DFT results

K<sub>2</sub>Ni<sub>3</sub>TeO<sub>8</sub> (P2<sub>1</sub>/c)
functional: r²SCAN+U
shear modulus: 36 GPa
Young modulus: 94 GPa

lutetium tungstate (Lu<sub>2</sub>W<sub>3</sub>O<sub>12</sub>) (Pbcn)
functional: r²SCANh
optical permittivity ε<sub>opt</sub>: 2.66
lowest zone-center optical phonon frequency: 31 cm^-1
max. Gamma-point phonon frequency (incl. LO/TO splitting): 1041 cm^-1